formula & system & theory & remark & result \\
\hline
the gas-phase dissociation GaMe(AsH3)⁺ → GaMe⁺ + AsH3 & - & ωB97M-V//ωB97X-D3(BJ) & not checked against measurements & dissociation energy D_0 0.79 eV \\
polar orthorhombic (Pca21) Hf0.5Zr0.5O2 with Ce on 6.25% of the cation sites & (001) film at 0% biaxial strain, one quasi-random Hf15Zr15Ce2O64 cell, uniform polarization reversal through the tetragonal structure & r2SCAN+rVV10 & not checked against measurements & polarization reversal barrier 53.1 meV per formula unit; energy offset of the reversed-polarization state from the starting state, without dopant migration 2.9 meV per formula unit; spontaneous polarisation along c, taken as half the switched charge 51.3 μC/cm2 \\